Within r²SCAN, cubic Fe₇Ni₈Si₈ in F4̄3m, cubic is found to have a density of 5.75 g/cm³, an energy above competing phases of 256 meV/atom, a cohesive energy of 4.80 eV/atom and a states at Fermi level of 0.19 per eV per atom. Li2(NH3)Te in P21/c was studied in vdW-DF3-opt2, where its density equals 2.72 g/cm³ and its energy above competing phases equals 6 meV/atom.